Cu2O, doped with 10^19.3 cm⁻³ Li, grown at 700 °C with anion share 1 by VASP (PBEsol) → acceptor ionization energy E_A 0.145 eV